MoO2I2 adsorbed on the Mo(110) surface precovered with 10.7 × 10^14 O atoms/cm², slab area 1.12 × 10⁻¹⁴ cm² per cell | r2SCAN+rVV10//rev-vdW-DF2 (remark: the same calculation in rev-vdW-DF2 missed its lab check on clean surfaces; the layer rearranges into a higher form than its reference, and a lower one may exist; it may split as it lands; the layer has a lower arrangement that the search missed) | E_ads (negative if bound) -3.93 eV | change in adsorption energy relative to the clean surface (positive = weaker binding) 3.08 eV
adsorbate-free β-Si3N4(0001), C atom (in C2H5Zn; bonded to 2 H, C and Zn, and to Si of the surface) of reacted ZnEt2 (split into C2H5Zn (on N and Si) and C2H5 (on Si)), areal coverage of 0.67 per square nanometer | r2SCAN+rVV10 (remark: the surface is metastable, as it has a lower form; other products may be lower) | distance from C to its nearest bonded H neighbour 1.09 Å | max. C-H bond distance 1.13 Å | d(C–C) 1.54 Å | bonded C–Zn distance 2.38 Å | carbon–silicon bond distance to the surface 1.95 Å | vertical offset Δz from the highest non-H atom of the pre-adsorption surface 1.5 Å
SnO2 (P42/mnm) with F on 2.08% of the O sites (1.1×10²¹ cm⁻³), periodic array of neutral dopants, at the undoped r2SCAN lattice, no spin-orbit coupling | HSE06 on r2SCAN geometries (remark: this method missed its lab check) | conductivity effective mass along c (pristine host, rigid-band model, same electron density) 0.338 m_e | m_opt,⊥c (undoped host, RBA, matched electron concentration) 0.416 m_e
the reaction Al(CH3)2ClF* → Al(CH3)2Cl* + F* on Al-terminated γ-TiAl(110) | harmonic transition-state theory on RPBE//rev-vdW-DF2 | log10(k_f/s⁻¹) at 200 °C -0.1 | log10(k_f/s⁻¹) at 300 °C 2.3 | log10(k_f/s⁻¹) at 400 °C 4.0 | common logarithm of the rate constant of the back reaction in s⁻¹ per site, at 300 °C and unit coverages 8.7
(0001) surface of LaF3, reaction La* + 3 F* + 3 HCOOH(g) → La vacancy + La(HCOO)3(g) + 3 HF(g) at a top La atom (originally bonded to 9 F), periodic surface cell, 1.33 nm² in area | HSE06-D3(BJ)//r2SCAN+rVV10 (remark: r2SCAN+rVV10 missed its lab check on which materials etch) | total reaction energy per atom removed 5.60 eV
transition state 2 for aqueous-phase rupture of the Ge–Si bond by F⁻ in a Ge(GeH3)(SiH3)(OH)-SiH3 cluster representing SiGe, 3 further explicit waters, etchant at 1 mol/L, direct path with no adduct; at this point: H transfer | ωB97M-V/SMD//B3LYP-D4 | IAO charge on the central Ge atom 0.91 e | IAO charge on the leaving Si -0.01 e
amorphous In-Ga-Zn oxide (In:Ga:Zn = 1:4:1), O atom (of a hydroxyl; neighbours Ga at 1.86 Å (which has 4 O), Zn at 1.93 Å (4 O); H at 0.994 Å; 0.99 Å from the defect) at interstitial H (charge -1; as a hydroxyl; nearest metals Ga at 2.4 Å, Zn at 2.6 Å, In at 2.8 Å, In at 2.9 Å and Ga at 3.2 Å) | r²SCAN (remark: not checked against measurements; a learned potential made the glass; metals trap two of the electrons, and in HSE06 such forms are almost never as stable as charge +1; without the cell's charged background, about 0.2 eV higher per unit of positive charge; with the core hole its sign may differ) | O 1s BE shift (initial state only) vs. mean O BE of the defect-free film 0.16 eV | initial-state ΔBE(O 1s) vs. the same atom without the defect 0.48 eV
the aqueous cleavage of the Ge-Si bond of Ge(OH)3-SiH3 (a cluster model of SiGe) by water, 3 further explicit waters, in pure water, associative path | LC-ωPBE-D3(BJ)/SMD//B3LYP-D4 (remark: this method missed its lab check) | reactant-complex free energy at 25 °C, referenced to the free reactants 13.3 kJ mol⁻¹ | G_rel of the 1st intermediate (adduct, T = 25 °C, referenced to separated reactants) 88.2 kJ mol⁻¹ | G(TS2) − G(separated reactants) for the Ge–Si bond-breaking step at 25 °C 181.9 kJ mol⁻¹ | G_rel of intermediate 2 after bond scission and attachment of a new group to the center (25 °C, reference: separated reactants) 175.2 kJ mol⁻¹ | Gibbs energy ΔG of the post-reactive complex relative to the reactants at infinite separation (25 °C) -0.8 kJ mol⁻¹
model native oxide of Cu: Cu2O(100), bridging OH coverage 5.6 per nm², reaction O-H* + Ru(tmm)(CO)3 → O-Ru(CO)3(tmm·H)* (Ru(tmm)(CO)3 = tricarbonyl(trimethylenemethane)ruthenium) at a full inhibitor layer of 3-hexyne (bound by hexyne + H* → C6H11*; 2.8 per nm²), less one molecule per cell,, 1.43 nm² of surface per supercell | HSE06-D3(BJ)//r2SCAN+rVV10 (remark: not checked against measurements) | ΔE‡ relative to the separated reactants 1.00 eV | activation barrier relative to the adsorbed state 1.90 eV | increase in TS energy caused by the inhibitor, relative to the uninhibited surface, each at its best site 0.69 eV | ΔE_rxn (separated reactants → adsorbed products) 0.54 eV
gas-phase reaction MoHF3 → MoF2 + HF | ωB97M-V//PBE0-D3(BJ) (remark: not checked against measurements; spin-contaminated; the products need a change of spin) | enthalpy of activation at 298 K (one step) 270.6 kJ mol⁻¹ | single-step barrier height in Gibbs free energy at 298 K and 1 bar 264 kJ mol⁻¹ | single-step barrier height in Gibbs free energy at 500 K and 1 bar 261 kJ mol⁻¹ | single-step barrier height in Gibbs free energy at 700 K and 1 bar 259 kJ mol⁻¹
Pb2ZrTiO6 [R3m], interstitial P | HSE06 (remark: a lower state may be missing; the guest may have taken a host atom's site; a further charge may be stable; this method missed its lab check) | minimum stable charge state -3 e
CoSi [P213], randomly placed Ge atoms on Si sites, 6.2 per 100 lattice sites, or 12% of the Si sites | LDA on PBEsol geometries | electronic density of states at the Fermi energy, N(E_F) 0.18 states/(eV atom)
decomposition of adsorbed SiF3I to adsorbed SiF2I and adsorbed F on the silicon-terminated (10-11) face of hexagonal MoSi2 | optB88-vdW//rev-vdW-DF2 (remark: not checked against measurements) | reaction energy with each species adsorbed separately -0.56 eV
surface reaction CH2CH(CH)O_ads → CH2CH(C)O_ads + H_ads on single-crystal Rh(211) | harmonic transition-state theory on r2SCAN+rVV10//rev-vdW-DF2 (remark: the same calculation in rev-vdW-DF2 missed its lab check on barriers; the slab's lower magnetic state isn't used) | log10(k_f/s⁻¹) at 200 °C 9.2 | log10(k_f/s⁻¹) at 300 °C 10.0 | log10(k_f/s⁻¹) at 400 °C 10.5 | common logarithm of the rate constant of the back reaction in s⁻¹ per site, at 300 °C and unit coverages 4.5
a-In2O3, O atom (bonded to 3 In; 2.35 Å from the defect) at an O vacancy holding two H (charge +2; as one H on metal and a hydroxyl; the missing O was bonded to 4 In; nearest metals In at 2.0 Å, In at 2.1 Å, In at 2.7 Å, In at 2.8 Å and In at 3.8 Å) | LAK on r2SCAN geometries (remark: such values missed their lab check; a learned potential made the glass) | ¹⁷O quadrupolar coupling constant C_Q 3.17 MHz
α-cristobalite SiO2(101) terminated by 4.9 non-geminal single silanol groups per nm², reaction O-TaCl4* + Si2H6 → O-TaHCl3* + SiH2(SiH3)Cl (ligand swap with a co-reactant; following O-H* + TaCl5 → O-TaCl4* + HCl; the grafted Ta is bonded to one O and one OH of the surface), slab model with a 1.63 nm² lateral cell | HSE06-D3(BJ)//r2SCAN+rVV10 (remark: not checked against measurements) | E_a from the adsorbed state 1.02 eV | ΔE_TS with reactants at infinite separation as reference 0.41 eV | backward barrier from the adsorbed products 0.39 eV | max(E_j − E_i) over all states i and later states j of the reaction path, including the desorbed state 1.12 eV